First-principles data

Na2LiSb (space group P63/mmc)
functional: PET-MAD-S 1.6+D3(BJ) (machine-learned potential)
shear modulus (VRH average): 20.03 GPa
aggregate Young's modulus Y (VRH): 47.11 GPa
elastic stiffness constant C11: 58.15 GPa
elastic stiffness constant C12: 9.83 GPa
elastic stiffness constant C13: 6.72 GPa
elastic stiffness constant C33: 55.57 GPa

Cu₂GeSSe₂ (space group Cmc2₁)
functional: MACE-MPA-0 (machine-learned potential)
shear modulus (VRH average): 22.20 GPa
aggregate Young's modulus Y (VRH): 59.16 GPa
ν_VRH: 0.332
speed of sound (longitudinal, polycrystalline): 4.154 km/s
transverse wave speed c_T in a polycrystalline solid: 2.081 km/s
θ_D from the mean sound velocity: 251.8 K

ordered Sc₀.₇₅Ga₀.₂₅N (space group Cmmm)
functional: PBEsol
shear modulus (VRH average): 136.0 GPa
aggregate Young's modulus Y (VRH): 335.8 GPa
ν_VRH: 0.235
speed of sound (longitudinal, polycrystalline): 8.855 km/s
transverse wave speed c_T in a polycrystalline solid: 5.213 km/s

ordered Cd₀.₂₅Zn₀.₇₅Se₀.₇₅Te₀.₂₅ (space group Cm)
functional: Stillinger-Weber (force field)
shear modulus (VRH average): 30.31 GPa
aggregate Young's modulus Y (VRH): 79.02 GPa
maximum zone-centre vibrational frequency of the computational cell: 318.7 1/cm
ν_VRH: 0.303
speed of sound (longitudinal, polycrystalline): 4.415 km/s
transverse wave speed c_T in a polycrystalline solid: 2.345 km/s

BCaRh₂Zn₂ (space group P4/mmm)
functional: PET-OMat-S (machine-learned potential)
shear modulus (VRH average): 59.21 GPa
aggregate Young's modulus Y (VRH): 150.4 GPa
elastic stiffness constant C11: 267.2 GPa
elastic stiffness constant C12: 63.50 GPa
elastic stiffness constant C13: 50.42 GPa
elastic stiffness constant C33: 154.4 GPa

PdV (space group P4/mmm)
functional: MACE-MPA-0 (machine-learned potential)
shear modulus (VRH average): 77.76 GPa
aggregate Young's modulus Y (VRH): 203.8 GPa
elastic stiffness constant C11: 320.5 GPa
elastic stiffness constant C12: 82.84 GPa
elastic stiffness constant C13: 128.5 GPa
elastic stiffness constant C33: 290.6 GPa

ordered Mg₀.₅Zn₀.₅CN₂ (space group R3̄m), SL with (m, n) = (1, 1)
functional: PET-OMAD-S (machine-learned potential)
shear modulus (VRH average): 23.80 GPa
aggregate Young's modulus Y (VRH): 66.64 GPa
elastic stiffness constant C11: 148.5 GPa
elastic stiffness constant C12: 60.73 GPa
elastic stiffness constant C13: 73.11 GPa
elastic stiffness constant C33: 378.1 GPa

AgCu₃Fr₂Rb₂Te₄ (space group Cm)
functional: PET-MAD-S 1.6 (machine-learned potential)
shear modulus (VRH average): 15.65 GPa
aggregate Young's modulus Y (VRH): 39.45 GPa
maximum zone-centre vibrational frequency of the computational cell: 187.7 1/cm
E_mix (ref. FrRbAg₂Te₂ and FrRbCu₂Te₂, both P3̄m1): 10.06 meV/atom
ν_VRH: 0.261
speed of sound (longitudinal, polycrystalline): 2.880 km/s

In2BiSbTe4 (space group P2/m)
functional: SOGGA
shear modulus (VRH average): 25.38 GPa
aggregate Young's modulus Y (VRH): 63.48 GPa
ν_VRH: 0.251
speed of sound (longitudinal, polycrystalline): 3.251 km/s
transverse wave speed c_T in a polycrystalline solid: 1.875 km/s
θ_D from the mean sound velocity: 197.8 K

NaGaGeO4 (space group I-4)
functional: PET-OMAD-S (machine-learned potential)
shear modulus (VRH average): 20.75 GPa
aggregate Young's modulus Y (VRH): 54.12 GPa
elastic stiffness constant C11: 85.90 GPa
elastic stiffness constant C12: 33.00 GPa
elastic stiffness constant C13: 38.54 GPa
elastic stiffness constant C33: 45.35 GPa

NbTi2MoB4 (space group Amm2)
functional: PET-MAD-S 1.6 (machine-learned potential)
shear modulus (VRH average): 164.9 GPa
aggregate Young's modulus Y (VRH): 390.9 GPa
ν_VRH: 0.186
speed of sound (longitudinal, polycrystalline): 8.182 km/s
transverse wave speed c_T in a polycrystalline solid: 5.084 km/s
θ_D from the mean sound velocity: 757.9 K

Ba₂O₄Sn (space group Fddd)
functional: PBEsol
shear modulus (VRH average): 20.53 GPa
aggregate Young's modulus Y (VRH): 55.89 GPa
ν_VRH: 0.361
speed of sound (longitudinal, polycrystalline): 4.147 km/s
transverse wave speed c_T in a polycrystalline solid: 1.933 km/s

AuIrO₂ (space group P6₃/mmc)
functional: LDA
shear modulus (VRH average): 41.51 GPa
aggregate Young's modulus Y (VRH): 117.2 GPa
elastic stiffness constant C11: 294.8 GPa
elastic stiffness constant C12: 161.9 GPa
elastic stiffness constant C13: 187.9 GPa

B₄InP₄Sb (space group Imm2)
functional: PET-OMAD-S (machine-learned potential)
shear modulus (VRH average): 68.04 GPa
aggregate Young's modulus Y (VRH): 172.0 GPa
ν_VRH: 0.264
calculated Vickers hardness (empirical relation): 10.28 GPa
speed of sound (longitudinal, polycrystalline): 6.870 km/s
transverse wave speed c_T in a polycrystalline solid: 3.892 km/s

BaGa₂LaZn₂ (space group P3̄m1)
functional: SevenNet-l3i5 (machine-learned potential)
shear modulus (VRH average): 14.27 GPa
aggregate Young's modulus Y (VRH): 38.47 GPa
elastic stiffness constant C11: 76.70 GPa
elastic stiffness constant C12: 31.07 GPa
elastic stiffness constant C13: 32.55 GPa
elastic stiffness constant C33: 46.09 GPa

Cd₃Ga₂InS₃Sb₃ (space group Cm)
functional: PBEsol
shear modulus (VRH average): 22.38 GPa
aggregate Young's modulus Y (VRH): 58.74 GPa
maximum zone-centre vibrational frequency of the computational cell: 300.7 1/cm
E_mix (ref. CdGaSbS and CdInSbS, both R3m): -1.014 meV/atom
ν_VRH: 0.312
speed of sound (longitudinal, polycrystalline): 3.943 km/s

TlNbO4 (space group P2/c)
functional: PBEsol
shear modulus (VRH average): 46.62 GPa
aggregate Young's modulus Y (VRH): 126.2 GPa
ν_VRH: 0.353
speed of sound (longitudinal, polycrystalline): 5.122 km/s
transverse wave speed c_T in a polycrystalline solid: 2.440 km/s

BaSb₂SrZn (space group Cmc2₁)
functional: PBEsol
shear modulus (VRH average): 20.06 GPa
aggregate Young's modulus Y (VRH): 50.64 GPa
ν_VRH: 0.262
speed of sound (longitudinal, polycrystalline): 3.385 km/s
transverse wave speed c_T in a polycrystalline solid: 1.922 km/s

Al₄Ga₃Sr (space group P4/mmm)
functional: PET-OMat-S (machine-learned potential)
shear modulus (VRH average): 27.71 GPa
aggregate Young's modulus Y (VRH): 71.42 GPa
elastic stiffness constant C11: 81.83 GPa
elastic stiffness constant C12: 40.46 GPa
elastic stiffness constant C13: 42.59 GPa
elastic stiffness constant C33: 93.37 GPa

ordered CsK₀.₅Rb₀.₅PtC₂ (space group Cm)
functional: HSE12+SOC
shear modulus (VRH average): 15.45 GPa
aggregate Young's modulus Y (VRH): 40.63 GPa
E_mix (ref. CsRbPtC₂ and CsKPtC₂, both P3m1): -0.014 meV/atom
ν_VRH: 0.315
speed of sound (longitudinal, polycrystalline): 3.386 km/s
transverse wave speed c_T in a polycrystalline solid: 1.760 km/s

Br₂Cl₄Cs₂Sn (space group I4/mmm)
functional: LDA
shear modulus (VRH average): 9.81 GPa
aggregate Young's modulus Y (VRH): 25.16 GPa
elastic stiffness constant C11: 32.61 GPa
elastic stiffness constant C12: 9.91 GPa
elastic stiffness constant C13: 15.41 GPa

LaNbO₆SrZn (space group P1)
functional: SevenNet-0 (machine-learned potential)
shear modulus (VRH average): 44.94 GPa
aggregate Young's modulus Y (VRH): 120.8 GPa
ν_VRH: 0.345
speed of sound (longitudinal, polycrystalline): 5.616 km/s
transverse wave speed c_T in a polycrystalline solid: 2.734 km/s
θ_D from the mean sound velocity: 386.2 K

AlCdSSb (space group R3m)
functional: PET-OMAD-S (machine-learned potential)
shear modulus (VRH average): 21.03 GPa
aggregate Young's modulus Y (VRH): 55.63 GPa
elastic stiffness constant C11: 86.31 GPa
elastic stiffness constant C12: 37.47 GPa
elastic stiffness constant C13: 32.22 GPa
elastic stiffness constant C33: 94.09 GPa

NaAlS2 (space group R-3m)
functional: PET-OMAD-S (machine-learned potential)
shear modulus (VRH average): 39.68 GPa
aggregate Young's modulus Y (VRH): 97.56 GPa
elastic stiffness constant C11: 134.7 GPa
elastic stiffness constant C12: 40.72 GPa
elastic stiffness constant C13: 25.72 GPa
elastic stiffness constant C33: 97.02 GPa

Ru₃Zn (space group P6̄m2)
functional: MACE-MPA-0 (machine-learned potential)
shear modulus (VRH average): 122.6 GPa
aggregate Young's modulus Y (VRH): 315.9 GPa
elastic stiffness constant C11: 444.3 GPa
elastic stiffness constant C12: 152.3 GPa
elastic stiffness constant C13: 157.1 GPa
elastic stiffness constant C33: 414.7 GPa

CaCu₂Ga₄Y (space group Amm2)
functional: PET-OMat-S (machine-learned potential)
shear modulus (VRH average): 34.84 GPa
aggregate Young's modulus Y (VRH): 89.13 GPa
ν_VRH: 0.279
speed of sound (longitudinal, polycrystalline): 4.323 km/s
transverse wave speed c_T in a polycrystalline solid: 2.394 km/s
θ_D from the mean sound velocity: 301.5 K

In₂Mg₂O₅ (space group R3m)
functional: PBEsol
shear modulus (VRH average): 45.28 GPa
aggregate Young's modulus Y (VRH): 122.2 GPa
elastic stiffness constant C11: 211.6 GPa
elastic stiffness constant C12: 142.1 GPa
elastic stiffness constant C13: 81.85 GPa

Br₅Rb₂STa (space group I4mm)
functional: PBEsol
shear modulus (VRH average): 6.75 GPa
aggregate Young's modulus Y (VRH): 17.27 GPa
elastic stiffness constant C11: 27.72 GPa
elastic stiffness constant C12: 5.08 GPa
elastic stiffness constant C13: 8.75 GPa

Cd2Ge2AsP2Sb (space group C2)
functional: PET-OMat-S (machine-learned potential)
shear modulus (VRH average): 25.93 GPa
aggregate Young's modulus Y (VRH): 66.62 GPa
ν_VRH: 0.284
speed of sound (longitudinal, polycrystalline): 4.154 km/s
transverse wave speed c_T in a polycrystalline solid: 2.279 km/s
θ_D from the mean sound velocity: 254.9 K

MoNb₂Ru₉ (space group P3̄m1)
functional: SevenNet-0 (machine-learned potential)
shear modulus (VRH average): 35.30 GPa
aggregate Young's modulus Y (VRH): 101.4 GPa
maximum zone-centre vibrational frequency of the computational cell: 209.2 1/cm
E_mix (ref. NbRu₃ and MoRu₃, both Pm3̄m): 3.238 meV/atom
ν_VRH: 0.437
speed of sound (longitudinal, polycrystalline): 5.320 km/s

Cu₄Mg₃Zr (space group Im3̄m)
functional: PET-OMat-S (machine-learned potential)
shear modulus (VRH average): 25.47 GPa
aggregate Young's modulus Y (VRH): 68.80 GPa
elastic stiffness constant C11: 96.34 GPa
elastic stiffness constant C12: 67.15 GPa
elastic stiffness constant C44: 36.97 GPa
ν_VRH: 0.351

Cl₃IPt (space group C2/m)
functional: PET-MAD-S 1.6+D3(BJ) (machine-learned potential)
remark: doubtful
shear modulus (VRH average): 13.97 GPa
aggregate Young's modulus Y (VRH): 36.03 GPa
ν_VRH: 0.289